{"compound": "bromellite (BeO)", "system": "vacancy-assisted diffusion of substitutional Zn on Be sites, path: the lowest for long-range travel within one plane, charge -2", "method": "PBEsol", "remark": "a rival form or path lies close; not checked against measurements", "lowest principal component of the activation elastic dipole tensor, transition state minus the orientation average of the ground state (positive if the crystal expands) [eV]": -5.5, "ΔP_2 (ΔP_1 ≤ ΔP_2 ≤ ΔP_3), principal values of the saddle-point elastic dipole minus the orientation-averaged ground-state dipole, positive = expansive [eV]": -1.3, "maximum eigenvalue of the elastic dipole difference P_saddle − ⟨P_gs⟩, with ⟨ ⟩ the average over orientations (positive = expansive) [eV]": 5.1}
{"compound": "Sn substituted at the Ni position in non-crystalline Ni55W45", "system": "mean of the per-site values", "method": "RPBE on r²SCAN geometries", "remark": "not checked against measurements; a learned potential made the glass; some hops end in hardly any well; only 1 site gave a value; sites were chosen for an easy hop of the host's atom", "E_m into a neighbouring V_Ni [eV]": 1.31}
{"compound": "short-circuited W(110)/ZrO2(001)/W(110) capacitor with a polar Pca2_1 film", "system": "8 cation planes thick, bcc W strained to fit the film, abrupt single-domain model, polarization counted from cubic fluorite, with 1/2 O added and 1/2 H added for each outermost cation at its top interface, polarized toward the top interface", "method": "LDA on r²SCAN+rVV10 geometries", "remark": "the same calculation in HSE06 missed its lab check", "E_C − E_F at the interface that the polarisation points away from [eV]": 1.26, "electron Schottky barrier height with polarization pointing toward the interface [eV]": 1.08, "p-type SBH (polarization away from the interface) [eV]": 2.57, "φ_Bp at the interface where P points from the film into the electrode [eV]": 2.75}
{"compound": "wurtzite AlN", "system": "substitutional Pd impurity at the Al site (Pd_Al), charge +2, spin 1/2, about Cs symmetry, nucleus: N with 3 Al at 1.96 Å and 1 Pd at 2.00 Å, 2.0 Å from the atom with the most spin", "method": "r²SCAN on HSE06 geometries", "quadrupolar coupling constant C_Q for nitrogen-14 [MHz]": 5.07, "net unpaired spin inside the atomic Voronoi polyhedron [electrons]": 0.015}
{"compound": "Si3H8(ads) → SiH3SiH2SiH2(ads) + H(ads) on Si-terminated CoSi2(111), acac-precovered at 3.4 nm⁻²", "system": "1.49 nm² cell, acac: acetylacetonate", "method": "harmonic transition-state theory on RPBE//rev-vdW-DF2", "remark": "the layer has a lower arrangement that the search missed", "log10 of the probability of reaction per impinging gas molecule at 300 °C, provided the layer does not block it": -28.8}
{"compound": "aqueous H3PO4 scission of the Si-O bond of SiF2-O within the cyclic cluster SiF2O(SiH2O)3, a SiO2 model", "system": "3 additional explicit H₂O, etchant at 1 mol L⁻¹, associative reaction path", "method": "r²SCAN-D4/SMD//B3LYP-D4", "remark": "this method missed its lab check", "G(reactant complex) − G(separated reactants) at 25 °C [kJ mol⁻¹]": 15.8, "relative Gibbs energy of TS1 (Si-O formation, 25 °C, separated reactants taken as zero) [kJ mol⁻¹]": 21.6, "G(first intermediate, adduct) − G(separated reactants) at 25 °C [kJ mol⁻¹]": 15.9, "second-intermediate free energy referenced to the free reactants (adduct, 25 °C) [kJ mol⁻¹]": 47.8, "ΔG(TS3, Si–O cleavage) vs. separated reactants at 25 °C [kJ mol⁻¹]": 55.6, "relative free energy of the product complex (PC) at 25 °C, with the sum of the isolated reactants set to zero [kJ mol⁻¹]": 27.4}
{"compound": "an O vacancy with added NH near the interface of orthorhombic Hf0.5Zr0.5O2(100) on amorphous Al2O3", "system": "0.7 Å into the amorphous Al2O3 from interface 1", "method": "HSE06", "remark": "one site in one model", "net spin moment, q = +1 [μB]": 1, "largest Hirshfeld atomic magnetic moment, on N, in charge state +1 [μB]": 0.70}
{"compound": "sinoite (Si2N2O)", "system": "substitutional Bi impurity at the Si site (Bi_Si), most stable geometry for each charge state", "method": "HSE06", "remark": "a doubtful state; not checked against measurements", "V_rel (q = -1, E_F = VBM) [Å^3]": 18.1, "V_rel (q = -1, E_F = CBM) [Å^3]": 8.8, "strain derivative of the defect formation energy, dE_f/dε, for biaxial tension in the (001) plane, q = -1, E_F at the VBM [meV/%]": -322, "slope of defect formation energy vs. tensile strain, uniaxial stress along [100], charge -1, Fermi level at the valence band edge [meV/%]": -201}